Computed values

formula, method, remark, rate per path of exchange with a surface atom (25 °C) [s⁻¹], rate per path of exchange with a surface atom (100 °C) [s⁻¹], rate per path of exchange with a surface atom (250 °C) [s⁻¹], rate per path of exchange with a surface atom (400 °C) [s⁻¹]
isolated Au adatom on Al(100), transition-state theory on r2SCAN+rVV10, "this method missed its lab check on barriers; the prefactor is assumed, and may be tenfold off", 1.3e+06, 2.5e+07, 7.2e+08, 4.6e+09
single W adatom on Mo(110) with Ge in a quarter of its top layer, transition-state theory on PBEsol with r2SCAN+rVV10's prefactor, "not checked against measurements; the added element's arrangement is assumed; the prefactor is assumed, and may be tenfold off", 950000, 1.8e+07, 5e+08, 3.2e+09